Simulation summary

| compound | symmetry | case | functional | remark | result |
|---|---|---|---|---|---|
| CaAuBi | Cmc21 | neutral Ca vacancy, 24-atom cell, from the pure elements | SG4 | doubtful: it includes the strain energy of another functional's geometry | formation enthalpy 2.44 eV |
| ordered Zr2Ge0.5Si0.5 | No. 124 | neutral interstitial Kr, 24 atoms per supercell, pure elements as reference | r2SCAN+SOC | doubtful: it includes the strain energy of another functional's geometry | formation enthalpy 9.19 eV |
| La2H4BrCl | No. 10 | - | BEEF-vdW | - | CBM effective mass 4.54 m0 |
| Fe6SnSi | P4/mmm | - | r2SCAN | doubtful: it relaxed to a cell whose proportions differ from the given one's by over 8% | density of states within about 0.4 eV of the Fermi energy 0.591 states/eV per atom; spin polarisation near the Fermi level -41.71 %; largest on-site spin moment 2.740 Bohr magnetons |
| Sc2AuGa3 intermetallic | No. 156 | (11-20) slab, 4.3 Å slab | AM05 | doubtful: it includes the strain energy of another functional's geometry | surface energy per unit area 1.47 J/m^2 |
| YCuPb intermetallic | No. 186 | (10-10) slab, 3.9 Å slab | HSE03 | doubtful: it includes the strain energy of another functional's geometry | surface energy per unit area 1.15 J/m^2 |
| lead sulfide Pb6S5 | No. 12 | (110) slab, 11.8 Å slab | HSE06 | - | calculated band gap Eg 0.00 eV |
| Ga2Al3P3Sb2 | No. 8 | substitutional Zn impurity at the Ga site (site 1 of 2), 1-in-6 replacement | PBEsol+D3(BJ) | - | calculated largest energy gap near the Fermi level 0.586 eV; calculated E_LUMO − E_HOMO 0.000 eV |
| strontium molybdenum oxide Sr3MoO6 | No. 148 | substitutional Sc impurity at the Sr site, 1-in-12 replacement | PBEsol | - | substitution energy -0.48 eV |
| Sc3Pd2Zn3 intermetallic | No. 189 | (10-10) slab, 11.9 Å slab | r2SCAN+D3(BJ) | - | surface energy per unit area 1.91 J/m^2 |
| Ga2AlBP4 | No. 156 | neutral Ga vacancy (site 1 of 2), supercell of 32 atoms | mBEEF | doubtful: the moment doesn't fit the electron count, so bands are partly filled on this k-mesh | total spin moment per cell 1.186 Bohr magnetons; largest on-site spin moment 0.374 Bohr magnetons |
| Hg3As2Cl2 | No. 2 | neutral Cl vacancy, supercell of 35 atoms | rVV10 | doubtful: the moment doesn't fit the electron count, so bands are partly filled on this k-mesh | calculated largest energy gap near the Fermi level 0.553 eV; calculated E_LUMO − E_HOMO 0.000 eV |
| zinc vanadium oxide ZnVO3 | No. 63 | (010) slab, 10.2 Å slab | PBEsol | - | conduction band minimum below the vacuum level 4.66 eV |
| vanadium oxide VO3 | No. 12 | - | r2SCAN+D3(BJ) | - | largest on-site spin moment 0.653 Bohr magnetons |
| CoSeS | No. 156 | 2D sheet, 3-layer slab | r2SCAN+rVV10 | doubtful | WF 5.64 eV |
| MgZn2S2Te | No. 44 | (100) slab, 10.0 Å slab | r2SCAN | - | surface energy per unit area 0.36 J/m^2 |